At the r2SCAN+rVV10 level, BaNp2S4 (Cmcm) shows a magnitude of ms(Np) with SOC of 3.41 μB and a net spin magnetic moment including spin–orbit interaction of 7.72 μB per formula unit.
At the DFT-r2SCAN level, AlMn2Pt5 (Pbam, orthorhombic) shows a magnitude of ms(Mn) with SOC of 4.05 μB.